With harmonic transition-state theory on r²SCAN+rVV10//rev-vdW-DF2, we obtain for the reaction Mo(C2H5)Cp2Cl* → MoCp2Cl* + C2H5* on Mo(110) (remark: the same calculation in rev-vdW-DF2 missed its lab check on barriers; a lower path, on which other bonds change too, may exist) a log10 of the forward rate constant in s⁻¹ at 200 °C of 4.0, a log10 of the forward rate constant in s⁻¹ at 300 °C of 5.6, a log10 of the forward rate constant in s⁻¹ at 400 °C of 6.7 and a log10 of the backward rate constant in site⁻¹ s⁻¹ at 300 °C and unit coverages of -0.1. Calculations on the breakup of a C6 chain into CCCCC and atomic carbon (all adsorbed) on the (0001) face of ruthenium (chain-C6: a chain of bare carbon atoms) with optB88-vdW//rev-vdW-DF2 (remark: the same calculation in rev-vdW-DF2 missed its lab check) yield an E_a from the adsorbed reactant of 1.12 eV. With PBEsol, we obtain for polar orthorhombic (Pca21) Hf0.5Zr0.5O2 with Ge on 6.25% of the cation sites ((111) film at -1% biaxial strain, one quasi-random Hf15Zr15Ge2O64 cell, uniform polarization reversal with oxygen crossing the cation planes, through Pbcm) (remark: not checked against measurements) a switching barrier E_b of 148.4 meV per formula unit, a ΔE(reversed − initial), same dopant site occupancy of -4.4 meV per formula unit and a P_s = ΔP/2 along the c axis of 75.0 μC/cm². With r²SCAN, we obtain for the C_Al-Cl_O complex in α-Al2O3 (R-3c) (defect charge +2, C1 point symmetry) an interatomic distance d_C–O from the defect C, averaged over 3 adjacent O atoms of 1.293 Å and a net spin magnetic moment of 0 Bohr magnetons. Calculations on an H atom (of a hydroxyl; nearest O at 0.978 and 1.80 Å; its O has Ga at 1.85 Å (which has 4 O), Ga at 2.10 Å (5 O)) at interstitial H (charge -1; as a hydroxyl; nearest metals Ga at 2.4 Å, Ga at 2.6 Å, Ga at 2.7 Å, Ga at 2.8 Å and Ga at 2.9 Å) in amorphous Ga2O3 with LAK on r²SCAN geometries (remark: such values missed their lab check, which had only other elements; a learned potential made the glass; metals trap two of the electrons, and in HSE06 such forms are almost never as stable as charge +1; includes a lasting rearrangement of the glass) yield a C_Q(²H) of 0.245 MHz and an electric field gradient asymmetry parameter of 0.05. Calculations on an H atom (neighbours Zn at 1.63 Å (which has 3 O), In at 1.92 Å (5 O), In at 2.40 Å (5 O); nearest O at 2.30 and 2.65 Å) at interstitial H (charge -1; as H on metal; nearest metals Zn at 1.6 Å, In at 1.9 Å, In at 2.4 Å, In at 3.1 Å and In at 3.2 Å) in amorphous In-Ga-Zn-O (In:Ga:Zn = 4:2:3) with r²SCAN (remark: such values missed their lab check, which had only other elements; a learned potential made the glass; usually not the lowest form at this charge; includes a lasting rearrangement of the glass) yield a C_Q(²H) of 0.074 MHz and an electric field gradient asymmetry parameter of 0.30. With r²SCAN+rVV10, we obtain for iPrOH adsorbed on bare Cu(111) (adsorbed as the whole molecule, 1.14 per square nanometre) (remark: this method missed its lab check) an E_ads (negative for stable adsorption) of -0.71 eV. Calculations on the gas-phase reaction Si(NMe2)3(NEtMe) → SiH(NMe2)3 + MeN=CHMe with ωB97M-V//PBE0-D3(BJ) (remark: not checked against measurements) yield a heat of reaction at 298 K (ΔH, negative if exothermic) of 150.0 kJ/mol, a Gibbs free energy of reaction at 298 K and 1 bar of 93 kJ/mol, a Gibbs free energy of reaction at 500 K and 1 bar of 53 kJ/mol and a Gibbs free energy of reaction at 700 K and 1 bar of 14 kJ/mol. Calculations on octylphosphonic acid adsorbed on amorphous SiO2 with 4.1 OH per nm² (2.90 nm² cell) with r²SCAN+rVV10 (remark: one patch of a glass that a learned potential made; the slab has a lower form) yield a μ_cell(after adsorption) − μ_cell(before adsorption), positive for the positive end outward of -0.12 e Å, a vibrational zero-point term in the adsorption energy of 0.10 eV and an entropy change on adsorption (harmonic approximation, 250 °C, 1 bar) of -254 J/(mol K). With scalar-relativistic ωB97M-V, we obtain for an isolated pair of neutral S and Fe atoms (lowest electronic state found, relative to the separate atoms) (remark: not checked against measurements) an interatomic potential energy U(r) at r = 0.5 Å of 822.4 eV, an interatomic potential energy U(r) at r = 0.6 Å of 477.0 eV, an interatomic potential energy U(r) at r = 0.7 Å of 279.1 eV, an interatomic potential energy U(r) at r = 0.8 Å of 158.7 eV, an interatomic potential energy U(r) at r = 0.9 Å of 92.70 eV and an interatomic potential energy U(r) at r = 1 Å of 56.78 eV. With LAK + a wind-force scattering model, we obtain for the vacancy-mediated Al self-diffusion jump in Al5 Mo1 (R-3c) (Al(18e) → equivalent Al(18e), d = 2.79 Å, jump vector (-0.66, -0.34, 0) in units of a, b, c) (remark: the same calculation in r2SCAN missed its lab check; its sign is often wrong in transition metals) an electron-wind parameter K = ρZ_wind for I ∥ jump vector, counted negative when the wind drives the atom along the electron flow of -29 micro-ohm cm. With r²SCAN-D4//PBE0-D3(BJ), we obtain for the gas-phase reaction InBr3 + HF → InFBr2 + HBr (remark: not checked against measurements) a heat of reaction at 298 K (ΔH, negative if exothermic) of 67.2 kJ/mol. With r²SCAN + T-matrix and Boltzmann transport, we obtain for the point defect Mo_Zn in wurtzite ZnO (defects of charge +4 at 1×10²⁰ cm⁻³, 300 K, single-mode relaxation time approximation, no scattering by free electrons or holes) (remark: this method missed its lab check on dopants that give free carriers; the defect's scattering is probably a little low; the change in the bonds probably reaches beyond the atoms calculated; rough, as a distortion around the defect is nearly unstable) a frequency below which phonons carry 50% of the heat of 1.9 THz and a phonon mean free path Λ corresponding to a normalized cumulative thermal conductivity of 50% of 19 nm. With LAK on r²SCAN geometries, we obtain for an H atom (of a hydroxyl; nearest O at 1.025 and 1.49 Å; its O has Zn at 1.99 Å (which has 5 O), Ga at 2.07 Å (5 O), In at 2.24 Å (6 O)) at interstitial H (charge +1; as a hydroxyl; nearest metals Zn at 2.3 Å, In at 2.6 Å, Ga at 2.7 Å, In at 2.7 Å and In at 2.9 Å) in amorphous In-Ga-Zn oxide (In:Ga:Zn = 4:1:1) (remark: such values missed their lab check, which had only other elements; a learned potential made the glass; includes a lasting rearrangement of the glass) a C_Q(²H) of 0.133 MHz and an electric field gradient asymmetry parameter of 0.07. With binary-encounter-Bethe (BEB) theory on Hartree-Fock orbitals with an ωB97M-V threshold, we obtain for gaseous RhCl(PF3) (name: chloro(trifluorophosphine)rhodium) (remark: not checked against measurements; Hartree-Fock's electronic state may differ from DFT's; a ground state's spin is unsure) a total electron ionization cross section at 70 eV of 12.6 Å², a total electron ionization cross section at 100 eV of 12.8 Å², a total electron ionization cross section at 200 eV of 10.9 Å², a total electron ionization cross section at 500 eV of 6.86 Å² and a total electron ionization cross section at 1000 eV of 4.28 Å². With ωB97M-V//PBE0-D3(BJ), we obtain for the gas-phase reaction Ru(dmpd)2 + H2 → Ru(dmpd)H + Hdmpd (dmpd: 2,4-dimethylpentadienyl) (remark: not checked against measurements; the saddle lies below the separated products; oxidative addition wasn't searched) a single-step enthalpy barrier at 298 K from separated reactants of 106.4 kJ/mol, an apparent Gibbs free energy barrier of the single step at 298 K and 1 bar, relative to infinitely separated reactants of 138 kJ/mol, an apparent Gibbs free energy barrier of the single step at 500 K and 1 bar, relative to infinitely separated reactants of 161 kJ/mol and an apparent Gibbs free energy barrier of the single step at 700 K and 1 bar, relative to infinitely separated reactants of 184 kJ/mol. Calculations on the aqueous conversion of [WO2(C2H4NO2)(OH)(H2O)] (octahedral, singlet, ligand bound by 1 amine N and 1 carboxyl O) to [WO2(C2H5NO2)(OH)2(H2O)] (octahedral, singlet, ligand bound by 1 carboxyl O, protonated at amine N) (balanced by liquid water; ligand, in any protonation state: glycinate) with ωB97M-V/SMD//B3LYP-D4 with 12 explicit outer waters and a learned potential's vibrations (remark: not checked against measurements; unsure by about 10 kJ/mol) yield a standard-state Gibbs free energy change (25 °C) of 3.0 kJ/mol. Calculations on SiGe (space group F-43m) doped with In to 1.5×10²¹ cm⁻³ (6.25% substitution of Si) (ordered alloy phase, periodic dopants in the neutral charge state, undoped r2SCAN lattice vectors, spin-orbit effects omitted) with r²SCAN (remark: not checked against measurements) yield a Fermi level position below the valence band maximum of the undoped host at the same hole concentration with a jellium background of 0.448 eV. Calculations on gaseous RhCl(OH) (name: chloro(hydroxo)rhodium) with PBE0-D3(BJ)//ωB97X-D3(BJ) (remark: not checked against measurements) yield an ionization energy without geometry relaxation of 9.69 eV, an adiabatic ionization energy (AIE) of 9.64 eV, an EA (vertical) of 2.35 eV, an adiabatic electron affinity of 2.48 eV and an anion vertical electron detachment energy (VEDE) of 2.67 eV. Calculations on wurtzite GaN co-doped with Ca (25% of cation sites) and Sn (25% of cation sites) (cell and ions relaxed to zero stress, single Ga24Ca12Sn12N48 SQS cell) with HSE06 (remark: not checked against measurements) yield a lattice parameter a of 3.419 Å and a lattice parameter c of 5.423 Å. Calculations on 1T-TiS2 monolayer, free-standing, with adjacent upper-face and lower-face S vacancies at minimum separation and one In atom with rev-vdW-DF2 on r²SCAN+rVV10 geometries (remark: the same calculation in r2SCAN+rVV10 missed its lab check; includes a lasting relaxation of the sheet; the empty opening is metastable; a site away from the opening is lower) yield an adsorption energy at the most stable site, relative to the isolated atom (positive = bound) of 2.94 eV and a most favorable site energy, adatom on the perfect sheet as reference of -0.04 eV. With B2GP-PLYP-D3(BJ)//ωB97X-D3(BJ), we obtain for the removal of one hydrogen atom from an isolated InH2 molecule to leave InH (remark: not checked against measurements) a 0 K bond dissociation energy of 1.30 eV. Calculations on gaseous [Ba(NEt2)2]2 with PBE0-D3(BJ) yield a dipole moment of the molecule, μ of 0.00 D, an energy of the highest occupied molecular orbital of -4.57 eV, a calculated H-L gap of 3.80 eV, a ZPVE of 1432.4 kJ/mol, a S°_298 of 878 J/(mol K) and a harmonic frequency of the mode with the highest IR intensity of 2919 cm⁻¹. With PBEsol (partly with r²SCAN force constants) + T-matrix and Boltzmann transport, we obtain for the point defect Mn_In in zinc blende InP (charge state -1, 5 unpaired electrons, free-carrier scattering neglected, defect concentration 1 × 10²⁰ cm⁻³) (remark: the same calculation in r2SCAN missed its lab check on dopants that give free carriers; leaves out scattering by the defect's spin or reorientation; the change in the bonds probably reaches beyond the atoms calculated) an average phonon-defect scattering rate at 0.5 THz due to the mass difference only of 0.016 ns⁻¹, an average phonon-defect scattering rate at 1 THz due to the mass difference only of 0.32 ns⁻¹, an average phonon-defect scattering rate at 1.5 THz due to the mass difference only of 2.9 ns⁻¹, an average phonon-defect scattering rate at 2 THz due to the mass difference only of 20 ns⁻¹ and an average phonon-defect scattering rate at 3 THz due to the mass difference only of 48 ns⁻¹.